DFT results

According to RPBE//r²SCAN+rVV10, the reaction Zr* + 4 F* + 2 Ga(NMe2)3(g) → Zr vacancy + ZrF2(NMe2)2(g) + 2 GaF(NMe2)2(g) at a top Zr atom (originally bonded to 6 F) on ZrF₄ (β polymorph), (100) surface (surface unit cell of 1.54 nm²) (remark: r2SCAN+rVV10 missed its lab check on which materials etch) has a total reaction energy per atom removed of 1.31 eV.
According to r²SCAN with HSE06 band edges, H incorporated on the C sublattice in 3C-silicon carbide [F4̄3m] (remark: an unsure finite-size correction) has a transition level (3+/+) above E_v of 0.94 eV and a transition level (3+/+) below E_c of 1.28 eV.